First-principles data

SnFeNb (F-43m, no. 216); r2SCAN; reflectance (450 nm): 50 %; reflectance (550 nm): 48 %; reflectance (633 nm): 49 %; reflectance (650 nm): 50 %